DFT results

[r²SCAN] 4H-ZnS, applied [1-100]–[11-20] shear of +4.5%: lowest optical phonon at the zone centre (negative if imaginary) = 55.64 cm⁻¹, mean electronic relative permittivity = 5.421, long-wavelength refractive index (mean over directions) = 2.328; vs measured: unstrained ZnS (phase not stated): refractive index 2.3 (at 1000 nm); unstrained ZnS (zincblende, F-43m): electronic permittivity 5.07
[PET-MAD-S 1.6 (machine-learned potential)] In2AgSbS2 (I-4m2, #119): lowest optical phonon at the zone centre (negative if imaginary) = 33.00 cm⁻¹
[r²SCAN] SnMg3S4 (P4/mmm, #123), applied [100]–[001] shear of +3.6%: lowest optical phonon at the zone centre (negative if imaginary) = 65.22 cm⁻¹
[GGA-PBEsol] Li2Ti (P6/mmm, #191): lowest optical phonon at the zone centre (negative if imaginary) = 105.2 cm⁻¹
[GGA-PBEsol] Hg4SSe2Te (P-4m2, #115): lowest optical phonon at the zone centre (negative if imaginary) = 14.26 cm⁻¹, mean lattice thermal conductivity at 300 K with a single isotope of each element = 0.751 W/(m K)
[LDA] CsRbSn2O3 (R-3m), -1.6% biaxial strain in the (10-10) plane: lowest optical phonon at the zone centre (negative if imaginary) = 34.96 cm⁻¹
[GGA-PBEsol] AgHBrI (Pm, #6): lowest optical phonon at the zone centre (negative if imaginary) = -26.64 cm⁻¹, mean electronic relative permittivity = 5.048, long-wavelength refractive index (mean over directions) = 2.247
[PET-OMAD-S (machine-learned potential)] Li2Rb2SeTe (P4mm, #99), using the K2Li2SeTe cell parameters: lowest optical phonon at the zone centre (negative if imaginary) = 66.69 cm⁻¹
[LDA] GeSiCSn (Cc, #9), under an applied pressure of 10 GPa: lowest optical phonon at the zone centre (negative if imaginary) = 97.72 cm⁻¹
[LDA] NaCsCl2 (P4/nmm, #129): lowest optical phonon at the zone centre (negative if imaginary) = 27.79 cm⁻¹
[EAM (force field)] CuNi (R-3m, #166): lowest optical phonon at the zone centre (negative if imaginary) = 89.40 cm⁻¹
[r2SCAN+D3(BJ)] InBrI2 (P-1, #2): lowest optical phonon at the zone centre (negative if imaginary) = 25.24 cm⁻¹
[r²SCAN] CrTi2 (Cmcm, #63), under an applied pressure of 8 GPa: lowest optical phonon at the zone centre (negative if imaginary) = 117.5 cm⁻¹
[GGA-PBEsol] SrO3 (Aea2, #41): lowest optical phonon at the zone centre (negative if imaginary) = 57.21 cm⁻¹, mean electronic relative permittivity = 3.119, long-wavelength refractive index (mean over directions) = 1.766
[GGA-PBEsol] gamma-MoC (P-6m2), -1% biaxial strain in the (0001) plane: lowest optical phonon at the zone centre (negative if imaginary) = 555.1 cm⁻¹
[r2SCAN+D4] Cd2SiTe4 (I-42m, #121): lowest optical phonon at the zone centre (negative if imaginary) = 43.54 cm⁻¹, mean electronic relative permittivity = 7.415, long-wavelength refractive index (mean over directions) = 2.723, birefringence (extraordinary less ordinary index) = -0.004
[GGA-PBEsol] BeTe (P42/mnm, #136), -2% strain applied along the [110] axis: lowest optical phonon at the zone centre (negative if imaginary) = 18.13 cm⁻¹, mean electronic relative permittivity = 7.176, long-wavelength refractive index (mean over directions) = 2.679; vs measured: unstrained BeTe (F-43m): refractive index 2.65 (at 589 nm); unstrained BeTe (zinc blende, F-43m): electronic permittivity 7 (298 K, infrared reflection)
[PET-MAD-S 1.6 (machine-learned potential)] Pt2Sn2S7Te (Cm, #8): lowest optical phonon at the zone centre (negative if imaginary) = 70.42 cm⁻¹
[HSE06] RhPt2Pd (P4/mmm): lowest optical phonon at the zone centre (negative if imaginary) = 76.02 cm⁻¹
[GGA-PBEsol] RhIrCoW (I-4m2, #119): lowest optical phonon at the zone centre (negative if imaginary) = 142.3 cm⁻¹
[r2SCAN+D3(BJ)] SiS2 (Ibam), at 6 GPa: lowest optical phonon at the zone centre (negative if imaginary) = 145.1 cm⁻¹
[GGA-PBEsol] AuLiBa2As2 (P-6m2, #187), (10-10) plane strained biaxially by +2%: lowest optical phonon at the zone centre (negative if imaginary) = 60.40 cm⁻¹
[PBE0] K2NiF4-type Ca2SiO4 (I4/mmm, #139): lowest optical phonon at the zone centre (negative if imaginary) = 198.5 cm⁻¹
[PET-OMat-S (machine-learned potential)] PtMoNb6 (Pm-3, #200): lowest optical phonon at the zone centre (negative if imaginary) = 107.6 cm⁻¹
[GGA-PBEsol] Cu2PdFe (P4mm, #99): lowest optical phonon at the zone centre (negative if imaginary) = 122.6 cm⁻¹
[GGA-PBEsol] Ga2ScYN4 (P4mm, #99), using the YScIn2N4 cell parameters: lowest optical phonon at the zone centre (negative if imaginary) = -252.1 cm⁻¹
[PET-OMat-S (machine-learned potential)] Ba3Sc2S6 (I4/mmm): lowest optical phonon at the zone centre (negative if imaginary) = 41.80 cm⁻¹
[GGA-PBEsol] Ga2AgPt2 (P-3m1, #164): lowest optical phonon at the zone centre (negative if imaginary) = 70.41 cm⁻¹
[GGA-PBEsol] Mg2RuIn (P63/mmc): lowest optical phonon at the zone centre (negative if imaginary) = 66.76 cm⁻¹
[PET-OMat-S (machine-learned potential)] Al5Mn (P-62m, #189), +1.5% biaxial strain parallel to (0001), zero out-of-plane strain: lowest optical phonon at the zone centre (negative if imaginary) = 134.9 cm⁻¹
[r²SCAN] wurtzite ZnSe (P63mc), -1.5% biaxial strain in the (10-10) plane: lowest optical phonon at the zone centre (negative if imaginary) = 52.00 cm⁻¹, mean electronic relative permittivity = 6.286, long-wavelength refractive index (mean over directions) = 2.507; vs measured: unstrained ZnSe (F-43m): refractive index 2.4 (infrared); unstrained ZnSe (zincblende, F-43m): electronic permittivity 6.2 (300 K)
[GGA-PBEsol] Ti6Al2O (Fm-3m): lowest optical phonon at the zone centre (negative if imaginary) = 168.2 cm⁻¹